Calculated properties

Within LDA, CaHfO3 (space group C2/m) is found to have a computed smallest direct gap of 3.638 eV.
Within r2SCAN, lithium niobate-type ZnGeO3 is found to have a computed smallest direct gap of 2.455 eV.
Within HSE06, CsRbThPbS4 (space group P2/m) is found to have a computed smallest direct gap of 2.831 eV.
Within GW (G0W0 from HSE06), Sc3SbSe2Te4 (space group R3m) is found to have a computed smallest direct gap of 1.776 eV.
Within r2SCANh+SOC, Ti2CN4 (space group P-3m1) is found to have a computed smallest direct gap of 2.485 eV.
ordered CsSbSe0.5Te1.5 (space group P1) was studied in MS0, where its computed smallest direct gap equals 1.591 eV.
Within r2SCAN, Ba3In2O6 (space group I4/mmm) (applied [110]–[001] shear of +3%) is found to have a computed smallest direct gap of 1.948 eV.
Within HSE06, γ-P3N5 (ε = -3% along [100], all other strain components zero) is found to have a computed smallest direct gap of 4.883 eV.
Li2ZnCl2Br2 (space group Cmmm) was studied in PBEsol, where its computed smallest direct gap equals 3.149 eV.
Ca3SeC3 (space group P-6m2) was studied in HSE06, where its computed smallest direct gap equals 2.775 eV.
Within HSE06+D3(BJ), Th3S3H3IBr2 (space group Cm) is found to have a computed smallest direct gap of 4.298 eV, a G_H of 25.14 GPa, a Young's modulus (Voigt–Reuss–Hill average) of 62.69 GPa and a Poisson's ratio (Hill) of 0.247.
Sr3ZnN2O (space group P4/mmm) was studied in revM06, where its computed smallest direct gap equals 3.297 eV.